crystal; system; functional; remark; molecular adsorption energy, E(surface + molecule) − E(surface) − E(molecule) [eV]
dried amorphous SiO2, with strained, exposed Si and 1.4 free OH per nm²; (1-ethyl-1,4-cyclohexadiene)(ethylbenzene)ruthenium adsorbed, 1.45 nm² cell; HSE06-D3(BJ)//r2SCAN+rVV10; "not checked against measurements; a lower, reacted state exists; one patch of a glass that a learned potential made; the slab has a lower form"; -1.12
bare Mo(110); "MoO2Cl2 adsorbed on a full inhibitor layer of hexanethiol (bound by HexSH → C6H13S* + ½ H2; 5.9 per nm²), 1.54 nm² cell"; optB88-vdW//r2SCAN+rVV10; "not checked against measurements; it binds more strongly between the inhibitors"; -0.70